Computed values

Crystal  Symmetry  Case  Method  Remark  Result
pair of neutral O and Cu atoms in vacuum  -  lowest-energy electronic solution found, head-on encounter, energy as E_CM  scalar-relativistic PBE0  not checked against measurements  r_min at 1 eV 1.322 Å; r_min at 3 eV 1.263 Å; r_min at 10 eV 1.140 Å; r_min at 30 eV 0.972 Å; r_min at 100 eV 0.751 Å; r_min at 300 eV 0.559 Å
amorphous SiO2 with 4.1 Si-CH3 per nm²  -  etch step (*O)2Si(CH3)2 + HF(g) → (*O)2SiF(CH3) + CH4(g) (HF replacing CH3), at the Si that starts bonded to O at 1.64, O at 1.65, C at 1.84 and C at 1.85 Å, whose 1.84 Å bond breaks, 1.45 nm² cell  HSE06-D3(BJ)//r2SCAN+rVV10 with a CCSD(T) cluster correction  r2SCAN+rVV10 missed its lab check on barriers; may include the release of crowding strain; one patch of a glass that a learned potential made; one site of one small amorphous model  activation energy from the adsorbed state 2.08 eV; E_TS (relative to separated reactants) 1.74 eV; reverse barrier from the adsorbed products 4.10 eV
gas-phase reaction AlF2I → AlFI + F  -  -  a collision-limit estimate on PBE0-D3(BJ) with Lindemann falloff  not checked against measurements  log k upper limit (base 10, k in s⁻¹) at 300 °C and 100 Pa N₂ -41.0
the reaction CH3C(N)NC(CH2)CHO* + O* → CH3C(N)NC(CH2)CO* + OH* on Cu(111)  -  -  rev-vdW-DF2  not checked against measurements  reaction energy relative to isolated adsorbed species, without coadsorbate interactions -0.05 eV
amorphous In-Ga-Zn-O (In:Ga:Zn = 2:1:2)  -  O atom (bonded to 2 In, 1 Ga and 1 Zn; 2.90 Å from the defect) at an O vacancy holding one H (charge +1; as H on metal; the missing O was bonded to 3 In and 1 Ga; nearest metals Ga at 1.8 Å, In at 2.4 Å, In at 2.5 Å, In at 2.5 Å and Ga at 3.6 Å)  HSE06 on r2SCAN geometries  such values missed their lab check; a learned potential made the glass  ¹⁷O QCC (C_Q) 2.99 MHz
the gas-phase dissociative ionization e⁻ + OsF3 → OsF2 + F⁺ + 2 e⁻  -  -  PBE0-D3(BJ)//ωB97X-D3(BJ)  not checked against measurements  0 K thermochemical limit for the reaction 21.16 eV
the reaction CH3CH2CH* → CH3CH2C* + H* on Mo(321)  -  -  optB88-vdW//rev-vdW-DF2  not checked against measurements  reaction energy relative to isolated adsorbed species, without coadsorbate interactions -0.78 eV
gas-phase oxidative addition Ru(PhEt) + H2 → RuH2(PhEt)  -  PhEt: ethylbenzene  PBE0-D3(BJ) on a saddle from the learned potential OrbMol-v2  not checked against measurements; DFT didn't confirm this saddle  transition-state electronic energy relative to the separated reactants (triplet path, step 1 of 2) -9.6 kJ/mol
amorphous In-Ga-Zn oxide (In:Ga:Zn = 2:2:1)  -  O atom (bonded to 1 In and 2 Ga at 1.82 to 2.30 Å), defect-free, quenched sample 1  HSE06 on r2SCAN geometries  such values missed their lab check; a learned potential made the glass  ¹⁷O QCC (C_Q) 5.25 MHz
Al1 Au1  P21/m, No. 11  Cl-on-Al substitution, the 2e Al site whose nearest neighbor is Au at 2.59 Å, cell with β = 92°  LAK + defect scattering theory  not checked against measurements; may depend on the cell's size  Δρ_0,avg/c in the dilute limit 36.2 μΩ cm per at.%
an isolated pair of neutral Br and Sr atoms  -  lowest electronic state found, spin-unrestricted  scalar-relativistic r2SCAN  -  N_α − N_β at R = 0.7 Å 1; N_α − N_β at R = 0.8 Å 1; N_α − N_β at R = 0.9 Å 1; N_α − N_β at R = 1 Å 3; N_α − N_β at R = 1.1 Å 3; N_α − N_β at R = 1.2 Å 3
Ir(111) slab with a p(2×2) array of O adatoms in threefold fcc positions (¼ monolayer)  -  C atom (bonded to 3 H and C; one of 3 alike) of intact adsorbed dicobalt hexacarbonyl tert-butylacetylene, adsorbed at an areal density of 0.98/nm²  RPBE ΔSCF on r2SCAN+rVV10 geometries  its lab check passed, but had no case like this; at best metastable, as a reacted form is lower  Fermi-referenced C 1s XPS binding energy calibrated to a single measured peak 283.98 eV
initially clean Ag(111) after adsorption of 10.4 I atoms per nm²  -  reaction 1/2 I2(g) → I(surface), 0.86 nm² surface cell  r2SCAN+rVV10  this method missed its lab check; a rebuilt layer, which a real surface needn't reach  mean energy of reaction for building up this coverage from zero -1.21 eV; coverage-averaged reaction energy, 7.0 nm⁻² → this coverage -0.82 eV
tetragonal HfSiO₄  I4₁/amd  P(Si), total spin moment of 1 μB in the 0 charge state and 0 μB in the -1 charge state  HSE06 + one-dimensional multiphonon theory  one charge is never the lowest (negative U); it has rearranged away from the named sites; one vibration describes it poorly; near or past the s-wave limit, so it only shows fast capture; such values missed their lab check badly, and real capture can be far faster  σ_n(T = 300 K) for direct multiphonon capture of an electron at a defect of charge 0 5.6e-13 cm²; σ_n(T = 150 K) for direct multiphonon capture of an electron at a defect of charge 0 8e-13 cm²; σ_n(T = 450 K) for direct multiphonon capture of an electron at a defect of charge 0 4.6e-13 cm²; direct multiphonon electron capture coefficient at 300 K for the defect in charge state 0 2.6e-06 cm³/s; E_a of the electron capture cross section around 300 K, defect initially in charge state 0 -0.01 eV
gas-phase dissociative ionization e⁻ + BMe2(StBu) → BMe(StBu) + CH3⁺ + 2 e⁻  -  -  ωB97M-V//ωB97X-D3(BJ)  not checked against measurements  0 K thermochemical limit for the reaction 14.00 eV
intermediate of the gas-phase ligand exchange Ti(N(CH3)2)4 + AlH3 → TiH(N(CH3)2)3 + AlH2(N(CH3)2)  -  spin multiplicity 1, containing both the breaking and the forming bonds  PW6B95-D3(BJ)//ωB97X-D3(BJ)  not checked against measurements  ΔH(298 K) relative to separated reactants -144.5 kJ/mol
amorphous phase of InGaZnO₄ (270 K/ps quench)  -  O atom (neighbours Ga at 1.79 Å (which has 4 O), Zn at 1.91 Å (4 O), Zn at 1.92 Å (4 O); 2.41 Å from the defect) at interstitial H (charge 0; as H on metal; nearest metals Zn at 1.8 Å, Zn at 2.0 Å, In at 2.3 Å, Ga at 2.7 Å and Ga at 3.1 Å)  HSE06 on r2SCAN geometries  a learned potential made the glass; this form is never the stable one in HSE06  isotropic ¹⁷O hyperfine constant a_iso -31.2 MHz; ¹⁷O hyperfine principal value (smallest in magnitude) -17.1 MHz; ¹⁷O HFC tensor principal value of intermediate magnitude -17.3 MHz; ¹⁷O HFC tensor principal value of greatest magnitude -59.2 MHz
MoOCl₄* + Si* → MoOCl₃* + SiCl* on Si-terminated tetragonal MoSi₂(112)  -  -  RPBE//rev-vdW-DF2  this method puts whole depositions too far uphill; the surface itself rearranges  reaction energy relative to isolated adsorbed species, without coadsorbate interactions -0.47 eV
anatase TiO₂:Y,W (2 Y and 1 W at Ti sites, 8-formula-unit cell)  -  lowest in energy of the arrangements tried, cell shape and volume relaxed, space group P1, parent anatase cell axes with a ≤ b  PBEsol  the same calculation in r2SCAN+rVV10 missed its lab check; the anatase cell is partly reconstructed; the cell is polar, so this may be a frozen ferroelectric's response  a-axis soft-mode frequency 436 1/cm; soft phonon frequency for polarization along b 132 1/cm; ω_soft (E ∥ c) 128 1/cm; fractional soft-mode contribution to ε_ion along a 0.14; ratio of the soft-mode dielectric strength to the ionic permittivity along b 0.17; soft-mode fraction of the ionic dielectric tensor component ε_ion,cc 0.10
gas-phase reaction GeCl3(OSiH3) → GeCl2(OSiH3) + Cl  -  -  ωB97M-V//PBE0-D3(BJ)  -  DH_298 (bond dissociation enthalpy) 377.5 kJ/mol; Gibbs free energy of reaction at 298 K and 1 bar 337 kJ/mol; Gibbs free energy of reaction at 500 K and 1 bar 310 kJ/mol; Gibbs free energy of reaction at 700 K and 1 bar 282 kJ/mol
trigonal Pt₂Al₃  P3̄m1  randomly located platinum vacancy defects (V_Pt), c = 6.0/100 per lattice site, or 15% relative to Pt sites only  PBEsol  -  typical d_NN(Pt–Pt) 2.93 Å; typical interatomic distance from platinum to the closest aluminum atom 2.49 Å; typical d_NN(Al–Al) 2.84 Å
W(110) with 3.5 F per nm² on its terrace  -  etch step *WF3 + *F → WF4(g) (the W is an adatom, and takes F from the terrace), 1.13 nm² cell  RPBE//r2SCAN+rVV10  not checked against measurements; a structure isn't fully relaxed  ΔE to the separated products 3.42 eV; desorption energy of the product molecule 3.23 eV
the gas-phase reaction HfFCl3 → HfFCl2 + Cl  -  -  PBE0-D3(BJ)  not checked against measurements  DH_298 (bond dissociation enthalpy) 500.6 kJ/mol; entropy of reaction at 298 K and 1 bar 142 J/(mol K)
pristine TiN(100) compared to amorphous Si₃N₄ bearing NH₂ (4.3 nm⁻²) and NH (4.3 nm⁻²)  -  initial uptake of SiH2I2 after the inhibitor aniline (100 Pa; a layer with a one-molecule gap in each cell wherever it stays), precursor pressure at the surface 10 Pa  transition-state theory on r2SCAN+rVV10 (no better than guessing on published processes)  this method missed its lab check on sticking probabilities; first steps on ideal surfaces, not a film's selectivity; one patch of a glass that a learned potential made; the limits are for a further step that takes 1 s or no time; the slab has a lower form; this approach missed its lab check on selectivity; uptake on TiN(100) may be too high  lower-bound log₁₀ uptake-rate ratio, TiN(100)/Si₃N₄, at 250 °C -9.2; lower-bound log₁₀ uptake-rate ratio, TiN(100)/Si₃N₄, at 400 °C -9.6; lower-bound log₁₀ uptake-rate ratio, TiN(100)/Si₃N₄, at 550 °C -9.8; upper-bound log10 uptake-rate ratio TiN(100)/Si₃N₄ at 250 °C 0.2; upper-bound log10 uptake-rate ratio TiN(100)/Si₃N₄ at 400 °C 0.6; upper-bound log10 uptake-rate ratio TiN(100)/Si₃N₄ at 550 °C 1.0
gas-phase reaction GaBr3(CO) → GaBr3 + CO  -  -  PBE0-D3(BJ)  this method missed its lab check  DH_298 (bond dissociation enthalpy) 27.9 kJ/mol; entropy of reaction at 298 K and 1 bar 130 J/(mol K)
rutile-type TiO₂  -  (110) film clamped to the lattice of SnO2, space group Ima2, the ideal rutile cell's axes a ≤ b, single domain at 0 K and fixed strain  r2SCAN+rVV10 with PBEsol's Born charges and ε∞  this method missed its lab check; the cell is polar, so this may be a frozen ferroelectric's response; undoped rutile TiO2 comes out much too soft  smallest principal static dielectric constant ε_s,min 43.8; intermediate principal value of the static permittivity tensor 88.5; largest principal component of the total (electronic + ionic) static dielectric tensor 119
amorphous In-Ga-Zn-O (In:Ga:Zn = 5:1:3)  -  O atom (bonded to 2 In and 1 Ga; 3.44 Å from the defect) at an O vacancy holding one H (charge +1; as H on metal; the missing O was bonded to 1 Ga and 2 Zn; nearest metals Ga at 1.9 Å, Zn at 2.0 Å, Zn at 2.3 Å, In at 3.0 Å and Ga at 3.4 Å)  HSE06 on r2SCAN geometries  such values missed their lab check; a learned potential made the glass; the sign means little, as η is near 1  ¹⁷O QCC (C_Q) -4.69 MHz
reaction AlH3(N(CH3)3)* → AlH2(N(CH3)3)* + H* on Al/Sc-terminated Al3Sc(111) precovered with 16.4 Al per nm²  -  surface cell area 1.16 nm²  r2SCAN+rVV10//rev-vdW-DF2  the same calculation in rev-vdW-DF2 missed its lab check on clean surfaces' barriers; the barrier may be too high, as the path starts above the reactants' lowest state; the surface itself rearranges  transition-state energy referenced to the vapor-phase reactant -0.81 eV
chd adsorbed on N/Ti-terminated TiN(100)  -  chd: 1,3-cyclohexadiene  r2SCAN+rVV10//rev-vdW-DF2  the same calculation in rev-vdW-DF2 missed its lab check on binding energies  adsorption Gibbs free energy ΔG_ads(T, p) at T = 200 °C and p = 10 Pa, harmonic approximation 0.28 eV; adsorption Gibbs free energy ΔG_ads(T, p) at T = 300 °C and p = 10 Pa, harmonic approximation 0.53 eV; adsorption Gibbs free energy ΔG_ads(T, p) at T = 400 °C and p = 10 Pa, harmonic approximation 0.78 eV
bare Ru(0001) slab  -  reaction [C6H6N]* + Ru(PhEt)(Et-chd) → [C6H6N]Ru(PhEt)* + Et-chd (Ru(PhEt)(Et-chd) = (1-ethyl-1,4-cyclohexadiene)(ethylbenzene)ruthenium) at a full inhibitor layer of aniline (bound by aniline → C6H6N* + ½ H2; 1.9 per nm²), less one molecule per cell,, 1.57 nm² supercell  r2SCAN+rVV10  not checked against measurements  E(separated products) − E(separated reactants) -1.50 eV
BN  F-43m  Y on B's site at the intrinsic stacking fault on (111), charge 0  HSE06 on r2SCAN geometries  not checked against measurements  E_seg at the site nearest the fault plane, negative for binding -0.978 eV
clean AlN(101̄0)  -  surface N atom (bonded to H and 3 Al; level with the adsorbate-free surface's top heavy atom) beside reacted MeOH (split into CH3O (on Al) and H (on N)), adsorbed at an areal density of 1.08/nm²  PBEsol ΔSCF on r2SCAN+rVV10 geometries  its lab check passed, but had no case like this; other products may be lower  binding energy E_b of the nitrogen 1s level with respect to the vacuum level of the surface without adsorbates (calibrated to one measured line) 402.32 eV; nitrogen 1s core-electron binding energy shift (ΔCEBE) from the same level in the substrate 0.96 eV